* V monomer on V(110): transition-state theory on PBEsol (remark: the same calculation in r2SCAN+rVV10 missed its lab check on barriers; functionals disagree on its spin) jump rate per path along the easiest diffusion direction at 25 °C 1.9e+10 s⁻¹, jump rate per path along the easiest diffusion direction at 100 °C 5.1e+10 s⁻¹